At the r2SCAN on r2SCAN+rVV10 geometries level, a surface Ta atom (bonded to 5 N, and to O of the adsorbate; 0.6 Å below the adsorbate-free surface's top heavy atom) beside reacted CO (turned into CNO (with N from the slab, on Ta)) on bare cubic TaN(100), distorted (coverage 0.65 per nm²) (remark: the thin slab distorts; the surface is metastable, as it has a lower form; includes a rearrangement of the slab; other products may be lower) shows a ground-state partial charge on Ta from Bader analysis of 1.83 e and a final-state partial charge on Ta from Bader analysis, including the charge of the core hole of 1.33 e.